formula & space group & case & method & calculated band gap E$_{g}$ [eV] & expt. \\
\hline
BaZn2AlGe & I4mm & (100) surface, 8.9 Å film & hybrid DFT (HSE06) & 0.00 & - \\
La$_{5}$Ga$_{4}$Al intermetallic & P4/mmm & (101) facet, 14.6 Å film & HISS & 0.00 & - \\
Zr2Ti3N5 & Immm & (010) surface, 8.8 Å film & SG4 & 0.00 & - \\
OsAl intermetallic & - & (110)-oriented slab, about 11 Å thick, with Ru for the outermost Os & PBEsol+DMFT & 0.00 & - \\
Pb$_{5}$STe$_{4}$ & R-3m & (11-20) facet, 4.5 Å film & hybrid DFT (HSE06) & 1.77 & - \\
Zn3SSe2 & Cc & - & vdW-DF-cx & 1.62 & - \\
Zr2NbCN2 & P-3m1 & (11-20) surface, 9.6 Å film & optB88-vdW & 0.00 & - \\
Hf$_{4}$ZrSe$_{8}$Te$_{2}$ & Cm & nanosheet, 1 layer & r2SCAN+D3(BJ)-ATM & 0.22 & - \\
calcium zirconium phosphide (CaZrP$_{2}$) & R3m & (11-20) facet, 3.8 Å film & r2SCAN+SOC & 0.95 & - \\
HfSeTe & P2$_{1}$/m & nanosheet, 1 layer & HSE06+D3(BJ) & 0.52 & - \\
SbSeCl & R-3m & nanosheet, 3 layers & LDA (VWN) & 0.86 & - \\
scandium ruthenium nickel silicide (ScRuNiSi$_{2}$) & I-4m2 & (100) facet, 11.5 Å film & optPBE-vdW & 0.00 & - \\
yttrium antimonide (Y$_{2}$Sb) & I4/mmm & (100) facet, 6.6 Å film & DFT (r2SCAN) & 0.00 & - \\
potassium thallium chloride (K$_{2}$TlCl$_{3}$) & Immm & (001) facet, 13.3 Å film & DFT (r2SCAN) & 4.23 & - \\
InGaPAs & Pmm2 & - & HISS & 1.49 & - \\
Hg3SSe2 & Cc & - & BLYP & 0.00 & - \\
CmPd$_{3}$ & - & (111)-oriented slab, about 7 Å thick, with Zr for the outermost Cm & hybrid DFT (HSE06) & 0.00 & - \\
Co$_{5}$Ni$_{2}$ intermetallic & - & (001)-oriented slab, about 11 Å thick ({210} on the underlying cubic axes) & hybrid DFT (HSE06) & 0.00 & - \\
TiAlV2C4 & C2/m & (010) surface, 4.4 Å film & DFT (LDA) & 0.00 & - \\
Ti$_{4}$TaRu intermetallic & C2/m & - & r2SCAN+SOC & 0.00 & - \\
lanthanum copper phosphide (LaCu$_{2}$P$_{2}$) & I4/mmm & (100) facet, 7.7 Å film & r2SCAN+SOC & 0.00 & - \\
indium gallium telluride (InGa$_{2}$Te$_{4}$) & I-42m & - & r2SCAN+SOC & 0.00 & - \\
lead telluride (Pb$_{8}$Te) & I4/mmm & (001) facet, 10.0 Å film & HSEsol & 0.00 & - \\
manganese cobalt aluminum boride (Mn$_{2}$CoAl$_{2}$B$_{2}$) & Cmmm & (100) facet, 5.7 Å film & hybrid DFT (HSE06) & 0.00 & - \\
NbMnRuIr intermetallic & F-43m & (110) facet, 8.7 Å film & DFT (LDA) & 0.00 & - \\
BaGaAl intermetallic & P4/nmm & (100) facet, 8.9 Å film & N12-SX & 0.00 & - \\
Sc2NbSi2 & P4/mbm & (101) surface, 13.0 Å film & hybrid DFT (HSE06) & 0.00 & - \\
MoRh intermetallic & P4/mmm & - & hybrid DFT (HSE06) & 0.00 & MoRh (phase not stated): band gap = 0 eV (a metal, no gap) \\
MnRhPtAl intermetallic & F-43m & (110) facet, 6.4 Å film & HLE17 & 0.00 & - \\
nickel tin arsenide (Ni$_{8}$SnAs$_{2}$) & P-1 & (100) facet, 4.1 Å film & DFT-PBEsol & 0.00 & - \\
MgEr$_{2}$ intermetallic & I4/mmm & - & LDA+U & 0.00 & - \\
Pt$_{5}$In intermetallic & - & (010)-oriented slab, about 8 Å thick ({110} on the underlying cubic axes), with Au for the outermost Pt & hybrid DFT (HSE06) & 0.00 & - \\